First-principles data

The reaction C2H5O* → C2H4 + OH* at a full inhibitor layer of ethanol (bound by EtOH → C2H5O* + H*; 5.1 per nm²) on bare C54-phase TiSi2(001) (1.57 nm² cell) was studied in r2SCAN+rVV10 (remark: this method missed its lab check on layers' densities and losses; a lower path may exist; the slab has a lower form), where its activation barrier equals 1.69 eV.
Within transition-state theory on ωB97M-V//r2SCAN+rVV10, the reaction Ru(dmbd)(CO)3 → Ru(dmbd)(CO)2* + CO (Ru(dmbd)(CO)3 = tricarbonyl(2,3-dimethylbutadiene)ruthenium) on OH/H-terminated Si(100)-(2×1) (one of each per dimer, all OH on the same side of the dimer row) (1.18 nm² cell, gas at 10 Pa) (remark: r2SCAN+rVV10 missed its lab check on sticking probabilities; with estimated vibrations) is found to have a log10 of the net rate per site in s⁻¹, ignoring competing reactions (150 °C) of -12.6, a log10 of the net rate per site in s⁻¹, ignoring competing reactions (250 °C) of -10.4, a log10 of the net rate per site in s⁻¹, ignoring competing reactions (350 °C) of -8.9 and a log10 of the net rate per site in s⁻¹, ignoring competing reactions (450 °C) of -7.8.
The reaction Ru(dmbd)(CO)3 → Ru(dmbd)(CO)2* + CO (Ru(dmbd)(CO)3 = tricarbonyl(2,3-dimethylbutadiene)ruthenium) on 4H-SiC(0001), with one OH on each top Si atom (0.98 nm² cell) was studied in ωB97M-V//r2SCAN+rVV10 (remark: not checked against measurements; on the hexagonally stacked one of this polytype's two terraces), where its reaction energy (from the separated reactants to the separated products) equals 0.73 eV.
The reaction Ru(chd)(CO)3 → Ru(chd)(CO)2* + CO* (Ru(chd)(CO)3 = tricarbonyl(1,3-cyclohexadiene)ruthenium) at a full inhibitor layer of 3-hexyne (bound by hexyne → C6H9* + ½ H2; 2.8 per nm²), less one molecule per cell, on clean TiN(100) surface (1.78 nm² cell) was studied in optB88-vdW//r2SCAN+rVV10 (remark: not checked against measurements; from a constrained structure, not a true saddle), where its transition-state energy (relative to the separated reactants) equals -0.15 eV, its activation barrier (from the adsorbed state) equals 0.90 eV and its shift of the transition-state energy by the inhibitor (inhibited less uninhibited surface, each at its best site) equals 0.60 eV.
Within transition-state theory on rev-vdW-DF2//r2SCAN+rVV10, RuO4 adsorbed on amorphous InGaZnO4 with 6.9 OH per nm² (1.16 nm² cell, gas at 10 Pa) (remark: not checked against measurements; one patch of a glass that a learned potential made; the slab has a lower form) is found to have a log10 of the equilibrium fractional coverage by the intact molecule, ignoring reactions (250 °C) of -7.5.
Within transition-state theory on r2SCAN+rVV10, H2O adsorbed on a full inhibitor layer of butylphosphonic acid (bound by BuPO3H2 → PC4H10O3* + H*; 2.8 per nm²) on wurtzite CoO(0001) with 5.7 bridging OH per nm² (a model of cobalt's native oxide) (1.40 nm² cell, gas at 10 Pa) (remark: this method missed its lab check on layers' densities and losses; includes a rearrangement of the surface) is found to have a log10 of the equilibrium fractional coverage by the intact molecule, ignoring reactions (250 °C) of -8.3.
The reaction Si-H* + RuO4 → Si-(RuO4·H)* on low-cristobalite SiO2(101) carrying 4.9 Si-H moieties per nm² (1.63 nm² cell, gas at 10 Pa) was studied in transition-state theory on optB88-vdW//r2SCAN+rVV10 (remark: r2SCAN+rVV10 missed its lab check on sticking probabilities; a lower, reacted state exists), where its Arrhenius activation energy of the reaction from the adsorbed state (250 °C) equals 0.38 eV, its log10 of the rate constant of the reaction from the adsorbed state in s⁻¹ (250 °C) equals 8.2, its log10 of the reverse rate constant in s⁻¹ (250 °C) equals -14.3 and its log10 of the reaction probability per collision (250 °C) equals -4.3.
The reaction Ru(tmm)(CO)3 → RuC6H6O2* + CO* (Ru(tmm)(CO)3 = tricarbonyl(trimethylenemethane)ruthenium) on (2×1)-O/Mo(110) with 1/2 ML of O at 3-fold sites (1.12 nm² cell) was studied in optB88-vdW//r2SCAN+rVV10 (remark: r2SCAN+rVV10 missed its lab check on barriers; a lower, reacted state exists), where its activation barrier (from the adsorbed state) equals 0.30 eV.
Within optB88-vdW//r2SCAN+rVV10, the reaction [C4H10O3P]* + Ru(tmm)(CO)3 → [C4H10O3P]Ru(tmm)(CO)2* + CO (Ru(tmm)(CO)3 = tricarbonyl(trimethylenemethane)ruthenium) at a full inhibitor layer of butylphosphonic acid (bound by BuPO3H2 + OH* → PC4H10O3* + H2O; 4.7 per nm²) on amorphous Ta2O5 film surface with an areal OH density of 4.7/nm² (1.27 nm² cell) (remark: not checked against measurements; a higher saddle may lie on the way; from a constrained structure, not a true saddle; one patch of a glass that a learned potential made; the slab has a lower form) is found to have a transition-state energy (relative to the separated reactants) of 2.04 eV and an activation barrier (from the adsorbed state) of 2.76 eV.
HfCl4 adsorbed on aminated (001) surface of monoclinic HfO2 with bridging NH2 and OH densities of 3.8 and 3.8 nm⁻², respectively (1.06 nm² cell) was studied in optB88-vdW//r2SCAN+rVV10 (remark: not checked against measurements; the slab has a lower form), where its molecular adsorption energy (negative if bound) equals -2.16 eV.
Within transition-state theory on rev-vdW-DF2//r2SCAN+rVV10, the reaction [C4H9S]* + MoO2Br2 → Br* + [C4H9S]MoO2Br* at a full inhibitor layer of butanethiol (bound by BuSH → C4H9S* + ½ H2; 6.1 per nm²), less one molecule per cell, on pristine W(110) (1.48 nm² cell, gas at 10 Pa) (remark: not checked against measurements; from a constrained structure, not a true saddle; the reference layer relaxed to a lower form; the top may be a constrained point on the way into the layer; with estimated vibrations) is found to have a log10 of the reverse rate constant in s⁻¹ (400 °C) of -10.2 and a log10 of the reaction probability per collision (400 °C) of -5.1.
Within transition-state theory on optB88-vdW//r2SCAN+rVV10, the reaction Hf(NMe2)4 → C8H23HfN4* + H* (by C-H scission; Hf(NMe2)4 = tetrakis(dimethylamido)hafnium) at a full inhibitor layer of butylphosphonic acid (bound by BuPO3H2 → PC4H10O3* + ½ H2; 4.8 per nm²) on pristine Pt(111) (1.67 nm² cell, gas at 10 Pa) (remark: not checked against measurements; from a constrained structure, not a true saddle; its electronic state is in doubt; other bonds change too; the final products' energy is unknown; with estimated vibrations) is found to have a log10 of the net rate per site in s⁻¹, ignoring competing reactions (150 °C) of -67.7, a log10 of the net rate per site in s⁻¹, ignoring competing reactions (250 °C) of -55.9 and a log10 of the net rate per site in s⁻¹, ignoring competing reactions (350 °C) of -47.9.
The reaction C4H11O3Si* + H2 → Si(nBu)(OH)3 + H* at a full inhibitor layer of butyltrihydroxysilane (bound by Si(nBu)(OH)3 → SiC4H11O3* + ½ H2; 5.1 per nm²) on pristine Ru(0001) (1.57 nm² cell) was studied in rev-vdW-DF2//r2SCAN+rVV10 (remark: r2SCAN+rVV10 missed its lab check on layers' densities and losses; other bonds change too), where its reaction energy (from the separated reactants to the adsorbed products) equals 0.29 eV, its reaction energy (from the separated reactants to the separated products) equals 1.48 eV and its desorption energy of the gaseous product equals 1.18 eV.
The reaction Ge-H* + MoF6 → Ge-MoF5* + HF on Si0.5Ge0.5(100)-2×1 surface with one hydrogen atom bonded to each end of every dimer (1.22 nm² cell, gas at 10 Pa) was studied in transition-state theory on HSE06-D3(BJ)//r2SCAN+rVV10 (remark: r2SCAN+rVV10 missed its lab check on sticking probabilities; a higher saddle may lie on the way; an electron probably moves on adsorption; its electronic state is in doubt; one random arrangement of the alloy; the path was followed in a higher electronic state; with estimated vibrations), where its log10 of the net rate per site in s⁻¹, ignoring competing reactions (150 °C) equals -10.3, its log10 of the net rate per site in s⁻¹, ignoring competing reactions (250 °C) equals -8.3, its log10 of the net rate per site in s⁻¹, ignoring competing reactions (350 °C) equals -6.9 and its log10 of the net rate per site in s⁻¹, ignoring competing reactions (450 °C) equals -5.9.
Within r2SCAN+rVV10, bis(cyclopentadienyl)ruthenium adsorbed on amorphous MoO3 with 4.1 OH per nm² (a model of molybdenum's native oxide) (1.46 nm² cell) (remark: a structure isn't fully relaxed; an electron probably moves on adsorption; one patch of a glass that a learned potential made; the adsorbed molecule is an ion) is found to have a shortest distance from the molecule's H to the surface's O of 2.21 Å and a net Bader charge of the adsorbed molecule of 0.93 e.
The reaction RuEt(CO)2* + H2 → RuH(CO)2* + C2H6 on amorphous Al2O3 with 7.2 OH per nm², carrying the product of O-H* + RuCpEt(CO)2 → O-RuEt(CO)2* + CpH (1.11 nm² cell) was studied in rev-vdW-DF2//r2SCAN+rVV10 (remark: not checked against measurements; a higher saddle may lie on the way; one patch of a glass that a learned potential made; the precursor's own reaction is doubtful; the slab has a lower form), where its activation barrier (from the adsorbed state) equals 0.65 eV and its transition-state energy (relative to the separated reactants) equals 0.59 eV.
The reaction MoO2Cl2 → MoOCl2* + O* at a full inhibitor layer of butylphosphonic acid (bound by BuPO3H2 → PC4H10O3* + ½ H2; 5.4 per nm²), less one molecule per cell, on pristine Co(0001) (1.47 nm² cell, gas at 10 Pa) was studied in transition-state theory on r2SCAN+rVV10 (remark: not checked against measurements; from a constrained structure, not a true saddle; the inhibitors move aside, over an unknown barrier; the product can fall back, so it assumes a further step that takes 1 s; the top may be a constrained point on the way into the layer; with estimated vibrations), where its log10 of the net rate per site in s⁻¹, ignoring competing reactions (250 °C) equals -1.4, its log10 of the net rate per site in s⁻¹, ignoring competing reactions (400 °C) equals -3.7 and its log10 of the net rate per site in s⁻¹, ignoring competing reactions (550 °C) equals -5.5.
Within HSE06-D3(BJ)//r2SCAN+rVV10, the reaction Mo(CO)2(NO)* + H2 → Mo(CO)(NO)(H2)* + CO (with further changes of bonds, with the co-reactant's H-H bond parted) on hydroxylated monoclinic ZrO2(-111), with 4.5 bridging OH per nm², carrying the product of O-H* + Mo(MeCp)(CO)2(NO) → O-Mo(CO)2(NO)* + MeCpH (1.33 nm² cell) (remark: not checked against measurements; the reference surface relaxed to a lower form) is found to have an activation barrier (from the adsorbed state) of 0.91 eV, a transition-state energy (relative to the separated reactants) of 0.81 eV and a reaction energy (from the separated reactants to the adsorbed products) of 0.74 eV.
Within rev-vdW-DF2//r2SCAN+rVV10, the reaction O-H* + RuO4 → O-RuO3(OH)* on GaN(0001) with 3/4 ML OH and 1/4 ML H2O on the top-layer Ga atoms (1.05 nm² cell) (remark: not checked against measurements; other bonds change too; the polar slab has an unscreened field; the slab has a lower form) is found to have a reaction energy (from the separated reactants to the adsorbed products, with the surface annealed) of 0.44 eV.
Within r2SCAN+rVV10, the reaction [C4H9S]* + MoO2Cl2 → Cl* + [C4H9S]MoO2Cl at a full inhibitor layer of butanethiol (bound by BuSH → C4H9S* + ½ H2; 7.0 per nm²), less one molecule per cell, on bare Rh(111) (0.99 nm² cell) (remark: not checked against measurements; r2SCAN+rVV10's magnetism here may be an artefact; the reference layer relaxed to a lower form) is found to have a reaction energy (from the separated reactants to the adsorbed products) of 0.79 eV.
Within transition-state theory on r2SCAN+rVV10, the reaction Ru(EtCp)2 → Ru(EtCp)* + EtCp* (Ru(EtCp)2 = bis(ethylcyclopentadienyl)ruthenium) at a full inhibitor layer of octylphosphonic acid (bound by OctPO3H2 → PC8H18O3* + ½ H2; 5.4 per nm²), less one molecule per cell, on bare Cu(111) (1.48 nm² cell, gas at 10 Pa) (remark: not checked against measurements; a surface atom is drawn up, over an unknown barrier; an inhibitor lifts off the surface, over an unknown barrier; from a constrained structure, not a true saddle; includes a rearrangement of the surface; the inhibitors move aside, over an unknown barrier; the reference layer relaxed to a lower form; with estimated vibrations) is found to have a log10 of the prefactor of the reaction from the adsorbed state in s⁻¹ (250 °C) of 13.9 and a log10 of the rate constant of the reaction from the adsorbed state in s⁻¹ (250 °C) of -35.1.
Within transition-state theory on rev-vdW-DF2//r2SCAN+rVV10, bis(acetylacetonato)dicarbonylruthenium adsorbed on a-Si3N4 slab terminated by NH2 (4.3 nm⁻²) and NH (4.3 nm⁻²) (2.33 nm² cell, gas at 10 Pa) (remark: not checked against measurements; one patch of a glass that a learned potential made; the slab has a lower form) is found to have a log10 of the equilibrium fractional coverage by the intact molecule, ignoring reactions (250 °C) of -8.2.
Within transition-state theory on optB88-vdW//r2SCAN+rVV10, the reaction Ru(chd)(CO)3 → Ru(CO)3* + chd* (Ru(chd)(CO)3 = tricarbonyl(1,3-cyclohexadiene)ruthenium) on amorphous RuO2 film on Ru(0001) bearing 3.8 OH/nm² (model of the native oxide on Ru) (1.57 nm² cell, gas at 10 Pa) (remark: r2SCAN+rVV10 missed its lab check on sticking probabilities; a by-product's leaving isn't counted; a lower, reacted state exists; its electronic state is in doubt; one patch of a glass that a learned potential made; the product can fall back, so it assumes a further step that takes 1 s; the saddle may be that of another motion; with estimated vibrations) is found to have a log10 of the net rate per site in s⁻¹, ignoring competing reactions (150 °C) of -8.6, a log10 of the net rate per site in s⁻¹, ignoring competing reactions (250 °C) of -8.1, a log10 of the net rate per site in s⁻¹, ignoring competing reactions (350 °C) of -9.3 and a log10 of the net rate per site in s⁻¹, ignoring competing reactions (450 °C) of -10.2.
The initial uptake of SnCl4 with no inhibitor on Ge(100)-(2×1), with one H on each dimer atom versus amorphous SiO2 with 4.1 OH per nm² (precursor at 10 Pa) was studied in transition-state theory on rev-vdW-DF2//r2SCAN+rVV10 (no better than guessing on published processes) (remark: this method missed its lab check on sticking probabilities; first steps on ideal surfaces, not a film's selectivity; one patch of a glass that a learned potential made; the limits are for a further step that takes 1 s or no time; the slab has a lower form; this approach missed its lab check on selectivity; uptake on H-terminated Ge is rough; uptake on SiO2 may be too low), where its lower limit of log10 of the uptake rate on H-terminated Ge over that on SiO2 (250 °C) equals -3.7, its lower limit of log10 of the uptake rate on H-terminated Ge over that on SiO2 (400 °C) equals -2.6, its upper limit of log10 of the uptake rate on H-terminated Ge over that on SiO2 (250 °C) equals -2.2 and its upper limit of log10 of the uptake rate on H-terminated Ge over that on SiO2 (400 °C) equals -1.5.